{"formula": "Hf3TaN", "sg": "Pm-3m", "xc": "r²SCAN", "E_form [eV atom⁻¹]": -0.8}
{"formula": "Ti-Pt-Ga compound Ti2PtGa2", "sg": "P4/mbm", "xc": "r²SCAN", "E_form [eV atom⁻¹]": -0.7}
{"formula": "Ca2LaMn4AmO12", "sg": "Pm", "xc": "r2SCAN+U", "E_form [eV atom⁻¹]": -2.7}
{"formula": "UNTe", "sg": "P4/nmm", "xc": "r²SCAN", "E_form [eV atom⁻¹]": -1.4}
{"formula": "Mg8Pt2Ag", "sg": "C2/m", "xc": "r²SCAN", "E_form [eV atom⁻¹]": -0.4}
{"formula": "Ni2Fe3P6TeO24", "sg": "R3", "xc": "r2SCAN+U", "E_form [eV atom⁻¹]": -2.0}
{"formula": "half-Heusler TiNiPb", "sg": "F-43m", "xc": "r²SCAN", "E_form [eV atom⁻¹]": -0.3}
{"formula": "Cu-Au compound CuAu2", "sg": "C2/m", "xc": "r²SCAN", "E_form [eV atom⁻¹]": 0.0}